Computed values

HfRhCuZn (I-4m2, no. 119)
functional: r2SCAN meta-GGA
cell volume per atom: 15 Å3/atom